DFT results

Y$_{8}$Ni$_{8}$CuBi$_{7}$ (space group No. 216) was studied in r2SCAN meta-GGA, where its bulk modulus equals 87 GPa.
Sm$_{2}$Cu$_{2}$Cd (space group No. 127) was studied in r2SCAN+rVV10, where its bulk modulus equals 73 GPa.
Sc5AsSe5 (space group C2/m) was studied in r2SCAN+rVV10, where its bulk modulus equals 77 GPa.
Ce$_{2}$Ni$_{4}$Ga$_{3}$ (space group No. 64) was studied in r2SCAN meta-GGA, where its bulk modulus equals 119 GPa.
MgV$_{3}$O$_{9}$ (space group No. 15) was studied in r2SCAN meta-GGA, where its bulk modulus equals 28 GPa.
Within r2SCAN+rVV10, Ga4As3P (space group P-43m) is found to have a bulk modulus of 79 GPa.
Zn$_{4}$TeS$_{3}$ (space group No. 215) was studied in r2SCAN meta-GGA, where its bulk modulus equals 69 GPa.
Fe$_{3}$Zn$_{2}$ (space group No. 2) was studied in r2SCAN meta-GGA, where its bulk modulus equals 138 GPa.